NaSe in C2/m, on the lattice of NaS by GGA-PBEsol (remark: without LO-TO splitting) -> maximum zone-center phonon frequency (no LO-TO splitting) 283 1/cm
hexagonal AuHgBa2As2 in No. 187 by SevenNet-0 (machine-learned potential) (remark: without LO-TO splitting) -> maximum zone-center phonon frequency (no LO-TO splitting) 122 1/cm
tetragonal ordered Mg0.5Cd0.5Y in No. 99 by GGA-PBEsol (remark: without LO-TO splitting) -> maximum zone-center phonon frequency (no LO-TO splitting) 202 1/cm
monoclinic Zn4Mg2TeSSe4 in No. 12 by PET-MAD-S 1.6 (machine-learned potential) (remark: without LO-TO splitting) -> maximum zone-center phonon frequency (no LO-TO splitting) 304 1/cm
tetragonal SnPd5Se2 in No. 139, -1.5% biaxial strain in the (001) plane by rVV10 (remark: without LO-TO splitting) -> maximum zone-center phonon frequency (no LO-TO splitting) 213 1/cm
rhombohedral Ag2V2C in No. 166 by GGA-PBEsol (remark: without LO-TO splitting) -> maximum zone-center phonon frequency (no LO-TO splitting) 740 1/cm
orthorhombic Sn2AgTe3 in No. 71 by LDA (remark: without LO-TO splitting) -> maximum zone-center phonon frequency (no LO-TO splitting) 124 1/cm
trigonal Nb6CN5 in No. 162 by PET-MAD-S 1.6 (machine-learned potential) (remark: without LO-TO splitting) -> maximum zone-center phonon frequency (no LO-TO splitting) 695 1/cm